Calculated properties

- tetragonal N$_2$VW in P4/mmm, at 2.5 GPa: DFT-LDA DOS within ~0.2 eV of E$_F$ 0.686 states/eV per atom
- hexagonal dimanganese phosphide in P-62m: GGA-PBEsol DOS within ~0.2 eV of E$_F$ 0.888 states/eV per atom, degree of spin polarisation around E$_F$ 40.55 %, max. atomic spin moment m$_s$ 2.542 μB [experiment: ordered moment = 1.68 μB (hexagonal, for Mn, 4.2 K, Mn II site)]
- Fe3Co in Cmmm, +3% uniaxial strain along [010], other dimensions held: DFT-LDA DOS within ~0.2 eV of E$_F$ 0.778 states/eV per atom, average v$_F$ 3.315 10⁵ m/s, degree of spin polarisation around E$_F$ -27.50 %, max. atomic spin moment m$_s$ 2.554 μB
- tetragonal O$_4$TaV in I-4m2, -2% isotropic strain within the (110) plane: GGA-PBE DOS within ~0.2 eV of E$_F$ 0.433 states/eV per atom, degree of spin polarisation around E$_F$ 90.79 %, max. atomic spin moment m$_s$ 2.017 μB
- Hf2NbVN4 in C2/m, +1.6% uniaxial strain along [010]: GGA-PBEsol DOS within ~0.2 eV of E$_F$ 0.401 states/eV per atom, degree of spin polarisation around E$_F$ -1.49 %, max. atomic spin moment m$_s$ 0.495 μB, strain energy E$_s$ 2.952 meV per atom, applied uniaxial stress (σ > 0 for tension) 5.634 GPa
- orthorhombic Hf$_2$NbSi$_4$V in Pmmm, in the Ti$_2$NbVSi$_4$ lattice: DFT-LDA DOS within ~0.2 eV of E$_F$ 0.526 states/eV per atom
- B27 titanium monosilicide, uniaxial strain ∥ [010]: -3.6%, transverse dimensions constant: DFT-LDA DOS within ~0.2 eV of E$_F$ 0.342 states/eV per atom
- ZrGe2O in Cmmm: LAK DOS within ~0.2 eV of E$_F$ 0.282 states/eV per atom
- rhombohedral Co$_3$MnNi in R3m: r2SCAN+rVV10 DOS within ~0.2 eV of E$_F$ 0.701 states/eV per atom, degree of spin polarisation around E$_F$ -59.03 %, max. atomic spin moment m$_s$ 3.517 μB
- VSe2, sheet: PW91 DOS within ~0.2 eV of E$_F$ 0.476 states/eV per atom, degree of spin polarisation around E$_F$ 75.92 %, max. atomic spin moment m$_s$ 1.256 μB
- Cr3Ge in Pm-3n, +2% biaxial strain in the (001) plane, other dimensions held: GGA-PBEsol DOS within ~0.2 eV of E$_F$ 0.830 states/eV per atom
- rhombohedral Ga$_2$Se$_2$Te in R-3m: PBE+D3 DOS within ~0.2 eV of E$_F$ 0.292 states/eV per atom
- PbSiGe2 in P3m1, on the lattice of SnSiGe2: optB88-vdW DOS within ~0.2 eV of E$_F$ 0.175 states/eV per atom
- tetragonal Ge$_5$Ta$_3$ in P4/mmm: GGA-PBE DOS within ~0.2 eV of E$_F$ 0.779 states/eV per atom
- monoclinic K$_2$PbSiTe$_4$ in C2/m, (001)-plane biaxial strain: +1.5%, cell clamped out of plane: GGA-PBE DOS within ~0.2 eV of E$_F$ 0.535 states/eV per atom, strain energy E$_s$ 2.683 meV per atom, half-trace of the in-plane stress tensor (compression negative) 0.801 GPa
- trigonal ditantalum nitride in P-3m1: r²SCAN DOS within ~0.2 eV of E$_F$ 0.387 states/eV per atom, average v$_F$ 6.603 10⁵ m/s
- Pt2RuNiSi4 in Pm: GGA-PBE (remark: doubtful: the cells may be in different spin or electronic states, so their differences needn't come from the stated change) DOS within ~0.2 eV of E$_F$ 0.343 states/eV per atom
- rhombohedral Al$_2$C$_3$Ta$_5$ in R-3m, at 8 GPa: GGA-PBE DOS within ~0.2 eV of E$_F$ 0.179 states/eV per atom
- cubic Pb$_3$Y in Pm-3m: RPBE (remark: doubtful) DOS within ~0.2 eV of E$_F$ 0.592 states/eV per atom, average v$_F$ 5.648 10⁵ m/s
- Ge2SiC in Pmm2, at 6 GPa: GGA-PBEsol DOS within ~0.2 eV of E$_F$ 0.141 states/eV per atom
- orthorhombic CaCuOS in Pmmm, at 4.5 GPa: GGA-PBE (remark: doubtful) DOS within ~0.2 eV of E$_F$ 0.242 states/eV per atom
- orthorhombic GeNiPd in Amm2: GGA-PBEsol DOS within ~0.2 eV of E$_F$ 0.264 states/eV per atom
- rhodium metal, at 12 GPa: r²SCAN DOS within ~0.2 eV of E$_F$ 1.129 states/eV per atom, average v$_F$ 6.887 10⁵ m/s
- tetragonal Pd$_3$Pt$_5$ in I4/mmm: vdW-DF-C09 DOS within ~0.2 eV of E$_F$ 1.886 states/eV per atom